First-principles data

Ru(CH3C(CH2)CHC(CH2)CH2)(EtCp) adsorbed on Ru(10-15) | rev-vdW-DF2 (remark: this method missed its lab check) | formation energy (against Ru(s), CH4(g) and H2(g)) 9.29 eV
adsorbed Co(PF$_{3}$)$_{2}$ on Co/Si-terminated CoSi(100) | rev-vdW-DF2 (remark: this method missed its lab check; a bond is so stretched that an adsorbate may be little more than its pieces; some starts fell apart, so it may be short-lived) | formation energy (against Co(s), HF(g), PH3(g) and H2(g)) -5.38 eV
adsorbed Rh(CH$_{3}$)Cl$_{2}$ on Al/Rh-terminated RhAl(110) | RPBE//rev-vdW-DF2 (remark: the same calculation in rev-vdW-DF2 missed its lab check) | formation energy (against Rh(s), CH4(g), HCl(g) and H2(g)) 0.20 eV
CH$_{3}$NH/W(110) | RPBE//rev-vdW-DF2 (remark: the same calculation in rev-vdW-DF2 missed its lab check) | formation energy (against CH4(g), NH3(g) and H2(g)) 0.38 eV
cyclo-C(O)CCHCHCHCHCHCH_ads at the Cu(111) surface | RPBE//rev-vdW-DF2 (remark: the same calculation in rev-vdW-DF2 missed its lab check) | formation energy (against H2O(g), CH4(g) and H2(g)) 13.73 eV
Al(C2H5)(EtCp) adsorbed on Al/Co-terminated CoAl(110) | r²SCAN+rVV10//rev-vdW-DF2 (remark: the same calculation in rev-vdW-DF2 missed its lab check; the program warned about an electronic state; the slab's lower magnetic state isn't used) | formation energy (against Al(s), CH4(g) and H2(g)) 5.93 eV
O interstitial in amorphous InGaZnO$_{4}$, at a site where it rests at charge 0 as a peroxide ion, with O bonded to In at 2.15 Å, Ga at 2.20 Å, In at 2.30 Å, and O bonded to Ga at 1.95 Å, Zn at 2.13 Å, Fermi level at the conduction band minimum, against ½O2 | HISS (remark: a learned potential made the glass; not checked against measurements, and a related check on crystals missed; one site in one model; includes a lasting rearrangement of the glass) | formation energy (charge -2) -1.11 eV
N occupying the oxygen site in amorphous 1:1:2 In-Ga-Zn oxide, O site with bonds to Ga (1.86, 1.88 Å) and Zn (1.99 Å) before defect formation, ε$_{F}$ at the CBM, μ = ½E(N$_{2}$) and ½E(O$_{2}$) | HSE06 (relaxed in HSE06) (remark: a learned potential made the glass; not checked against measurements, and a related check on crystals missed; one site in one model) | formation energy (charge 0) 4.48 eV | formation energy (charge -1) 3.67 eV
CH$_{3}$N(CH)CH/Mo(110) | r²SCAN+rVV10//rev-vdW-DF2 (remark: the same calculation in rev-vdW-DF2 missed its lab check) | formation energy (against CH4(g), NH3(g) and H2(g)) 2.59 eV
CH$_{2}$C(C)C/Ni(111) | optB88-vdW//rev-vdW-DF2 (remark: the same calculation in rev-vdW-DF2 missed its lab check) | formation energy (against CH4(g) and H2(g)) 5.84 eV
one added water molecule (whole or as two hydroxyls) in amorphous In-Ga-Zn oxide (In:Ga:Zn = 3:2:1), at a site beside a void where it rests at charge 0 as two hydroxyls, with O bonded to In at 2.19 Å, In at 2.27 Å, In at 2.38 Å, and O bonded to Ga at 1.96 Å, Ga at 2.02 Å, Fermi level at the conduction band minimum, against water vapour | DFT-r2SCAN (remark: a learned potential made the glass; not checked against measurements, and a related check on crystals missed; without dispersion; one site in one model) | formation energy (charge 0) -0.58 eV
MoHCp2 adsorbed on Mo/N-terminated β-Mo2N(001) | optB88-vdW//rev-vdW-DF2 (remark: the same calculation in rev-vdW-DF2 missed its lab check) | formation energy (against Mo(s), CH4(g) and H2(g)) 8.66 eV
adsorbed AlH on Al-terminated θ-CuAl$_{2}$(001) | optB88-vdW//rev-vdW-DF2 (remark: the same calculation in rev-vdW-DF2 missed its lab check) | formation energy (against Al(s) and H2(g)) -0.14 eV
interstitial H near the interface of h-BN on monolayer MoS2, 0.5 Å into the h-BN from interface 1, bonded to 1 N at charge +1, bonded to 1 S at charge -1, Fermi level at the VBM of monolayer MoS2, against H2 molecules | HSE06+D3(BJ) (remark: one site in one model; not converged with the cell's size; not checked against measurements) | formation energy (charge +1) -0.73 eV
atomic P adsorbed on Ru/Si-terminated CsCl-type RuSi(110) | rev-vdW-DF2 (remark: this method missed its lab check) | formation energy (against PH3(g) and H2(g)) -0.83 eV
peroxide defect (q = +2) formed by hole self-trapping in amorphous Ga-Zn oxide with Ga:Zn = 1:1, within a few angstroms of a valence-band-edge oxygen atom, originally with zinc neighbors at 1.89, 1.90 and 1.91 Å, Fermi energy at the conduction band edge, with respect to the perfect film | DFT-r2SCAN (remark: a learned potential made the glass; not checked against measurements, and a related check on crystals missed; one site in one model; the holes would rather be in the valence band) | formation energy (charge +2) 4.28 eV
O-vacancy defect near the interface of an amorphous HfO$_{2}$ film on amorphous In$_{3}$GaZn$_{2}$O$_{8}$, 0.4 Å into the amorphous HfO2 from interface 1, at a site bonded to 2 Hf + 1 In + 1 Zn, Fermi level at the VBM of amorphous In3GaZn2O8, against O2 molecules | HISS (remark: one site in one model; includes a wider rearrangement of the stack; not converged with the cell's size; a lower structure may be missing; not checked against measurements) | formation energy (charge +2) -0.99 eV
peroxide defect (q = +2) formed by hole self-trapping in amorphous Ga-Zn oxide with Ga:Zn = 1:5, mean of sites at the valence band edge, Fermi level at the conduction band edge, with respect to the perfect film | DD-PBE0 (remark: a learned potential made the glass; not checked against measurements, and a related check on crystals missed) | formation energy (charge +2) 4.79 eV
O_i in a-In-Ga-Zn-O (In:Ga:Zn = 1:3:2), at a site where it rests at charge 0 as a peroxide ion, with O bonded to Zn at 2.06 Å, In at 2.16 Å, Zn at 2.17 Å, and O bonded to Zn at 1.94 Å, Zn at 1.99 Å, Fermi level at the conduction band minimum, against ½O2 | DFT-HSE06 (remark: a learned potential made the glass; not checked against measurements, and a related check on crystals missed; one site in one model) | formation energy (charge 0) 1.28 eV | formation energy (charge -2) -1.28 eV
Ti(CH3)2 adsorbed on Si-terminated C54-TiSi2(111) | optB88-vdW//rev-vdW-DF2 (remark: the same calculation in rev-vdW-DF2 missed its lab check) | formation energy (against Ti(s), CH4(g) and H2(g)) 0.48 eV
Hf(CH3)2 adsorbed on Hf/N-terminated HfN(100) | rev-vdW-DF2 (remark: this method missed its lab check) | formation energy (against Hf(s), CH4(g) and H2(g)) 0.65 eV
molecular N$_{2}$ trapped interstitially in an amorphous In/Ga/Zn oxide, In:Ga:Zn = 4:1:1, relative to N$_{2}$ gas with E$_{F}$ at the conduction band minimum, for a void-adjacent site whose q = 0 configuration is molecular N$_{2}$ with neither N metal-bound | DFT-HSE06 (remark: a learned potential made the glass; not checked against measurements; without dispersion; one site in one model) | formation energy (charge 0) 1.85 eV
O_i in a-In-Ga-Zn-O (In:Ga:Zn = 3:1:2), site whose q = 0 relaxed structure is a peroxide, cation distances 2.16 Å (Zn), 2.21 Å (In) and 2.40 Å (In) for one O, 2.12 and 2.25 Å (both In) for the other, n-type limit with E$_{F}$ at the CBM, ½O$_{2}$ reservoir | DD-PBE0 (remark: a learned potential made the glass; not checked against measurements, and a related check on crystals missed; one site in one model) | formation energy (charge 0) 0.64 eV
C$_{2}$H$_{5}$* on Si-terminated t-MoSi$_{2}$(112) | r²SCAN+rVV10//rev-vdW-DF2 (remark: the same calculation in rev-vdW-DF2 missed its lab check) | formation energy (against CH4(g) and H2(g)) 0.24 eV